DFT results

a free-standing (100) film of 4 cation layers cut from anatase (I41/amd) TiO2, bare
functional: r2SCAN+rVV10
remark: not checked against measurements; these methods wrongly put other TiO2 phases below rutile
ΔE vs. bulk rutile (P42/mnm): 503.0 meV per cation
E_bulk(parent crystal) − E_bulk(rutile, P42/mnm): -4.3 meV per cation